Calculated properties

| formula | theory | G_H [GPa] | VRH Young's modulus [GPa] | elastic stiffness constant C11 [GPa] | elastic stiffness constant C12 [GPa] | elastic stiffness constant C44 [GPa] |
|---|---|---|---|---|---|---|
| rock-salt LaP | PBE | 44.74 | 111.4 | 162.9 | 27.50 | 33.70 |